First-principles data

DD-r2SCAN run on zinc-blende GaAs, arsenic–gallium divacancy, in its lowest form at each charge finished: (2-/0) defect level above the top of the valence band = 0.69 eV, pressure dependence of the (0/-2) level above EV, d(ET − EV)/dP = -77 meV/GPa, linear pressure coefficient of E_CBM − ε(0/-2) = 191 meV/GPa
r²SCAN run on a Si dangling bond (backed by three C) near the interface of SiO2 on the polar faces of 4H-SiC (model 3), 0.6 Å into the 4H-SiC from interface 1, the Si face, (0001), of 4H-SiC against SiO2, total charge 0, reaction: Si• + H2 → Si-H + H (remark: one path at one site in one model; the released atom ends up bonded, not free; the same calculation in HSE06 missed its lab check) finished: transition-state energy relative to the isolated neutral dangling bond and gas-phase H₂ = 0.58 eV, ΔEFS vs. DB⁰ + H₂(g) = -1.58 eV, reaction energy from isolated reactants to isolated products = 0.77 eV
r2SCAN+rVV10 run on initially bare AlN(101̄0), after replacing 4.3 N per nm² by 3 Br each, 0.93 nm² cell (remark: a rebuilt layer, which a real surface needn't reach) finished: Q_Bader (mean) of added Br bound to 1 Al = -0.78 e, mean Br-Al bond length for added Br bonded to 1 Al = 2.253 Å
LAK on r2SCAN geometries run on low-density a-InGaZnO₄ model with ρ = 4.75 g·cm⁻³, O atom (neighbours In at 2.06 Å (which has 4 O), In at 2.16 Å (5 O), Zn at 2.16 Å (4 O), In at 2.34 Å (6 O); 2.42 Å from the defect) at an O vacancy (charge +2; the missing O was bonded to 2 In and 2 Zn; nearest metals Zn at 1.9 Å, Zn at 2.3 Å, In at 2.3 Å, In at 3.0 Å and Zn at 3.3 Å) (remark: such values missed their lab check; a learned potential made the glass; the structure isn't a minimum in HSE06; includes a lasting rearrangement of the glass) finished: oxygen-17 quadrupolar coupling C_Q = 1.90 MHz, ηQ = 0.61
r²SCAN run on w-AlN:Sc with Sc at 16.7% of cation sites, (0001) film at +2% biaxial strain, one quasi-random Al40Sc8N48 cell (remark: not checked against measurements) finished: lattice parameter a = 3.247 Å, c-axis lattice parameter = 4.916 Å
HSE run on sinoite (Si₂N₂O), N-site C, charge 0, spin 1/2, about C1 symmetry, nucleus: O with 2 Si at 1.62 Å, 2.76 Å from the atom with the most spin finished: atomic p spin population ρp (PAW sphere) = 0.014 electrons
HSE run on complex of one oxygen vacancy and 2 chlorine atoms near the a-Al₂O₃/a-InGaZnO₄ interface, 0.6 Å into the amorphous Al2O3 from interface 1 (remark: one site in one model; a metastable level; this method missed its lab check) finished: thermodynamic charge-state transition energy (+2/+1) measured from the valence band top of amorphous InGaZnO₄ = 1.32 eV
rev-vdW-DF2 run on CH3NC(CH3)O adsorbed on Ir(111) finished: d_min(N–Ir), adsorbate N to surface Ir = 2.07 Å, d_min(O–Ir), adsorbate O to surface Ir = 2.06 Å, d_max(C-N) within the adsorbate = 1.46 Å, d(C–C) in the adsorbate = 1.51 Å, intra-adsorbate C–O bond length = 1.29 Å
HISS run on interstitial H near the orthorhombic Hf₀.₅Zr₀.₅O₂(100)/amorphous SiO₂ interface, 4.1 Å into the orthorhombic Hf0.5Zr0.5O2 from interface 2, bonded to 1 O at charge +1, bonded to 1 Hf + 2 Zr at charge -1 (remark: one site in one model; one charge is only metastable; the H stays a proton, with its electrons on the stack's own atoms; its depth differs with its charge; the same calculation in HSE06 missed its lab check) finished: defect charge transition energy (+1/0) above the valence band edge of orthorhombic Hf₀.₅Zr₀.₅O₂ = 6.64 eV
scalar-relativistic r2SCAN run on two-atom system of uncharged Tl and Bi in free space, lowest electronic state found, the interaction energy over the bare nuclei's repulsion (remark: not checked against measurements; lacks spin-orbit coupling, which matters here) finished: ratio of the interatomic potential to the unscreened nuclear Coulomb repulsion at 1.2 Å = 0.00226, ratio of the interatomic potential to the unscreened nuclear Coulomb repulsion at 1.3 Å = 0.00159, ratio of the interatomic potential to the unscreened nuclear Coulomb repulsion at 1.4 Å = 0.00111, ratio of the interatomic potential to the unscreened nuclear Coulomb repulsion at 1.5 Å = 0.000778, ratio of the interatomic potential to the unscreened nuclear Coulomb repulsion at 1.6 Å = 0.000541, ratio of the interatomic potential to the unscreened nuclear Coulomb repulsion at 1.8 Å = 0.000254
PBE0-D3(BJ) run on gas-phase reaction Ge(CH2tBu)Cl3 → GeCl3 + CH2tBu finished: enthalpy of bond dissociation at 298 K = 308.2 kJ mol⁻¹, ΔS_rxn at 298 K and 1 bar = 200 J/(mol K)
r2SCAN+rVV10 run on wurtzite AlN with Gd on 8.33% of the cation sites, (0001) film at +2% biaxial strain, one quasi-random Al44Gd4N48 cell, uniform polarization reversal through the layered hexagonal structure finished: Psp (half the switching charge along c) = 117.6 μC/cm², mean displacement of the anion sublattice relative to the cation sublattice = 1.088 Å, path-averaged effective charge of an anion = -3.03 e